DFT results

crystal; space group; method; remark; total magnetic moment per atom [Bohr magnetons per atom]
Mg2 Mn2 Se1 Te3; P3m1; WC; not the ground state; 1.24
tetragonal potassium chromium trifluoride; -; DFT-HSE06; -; 0.80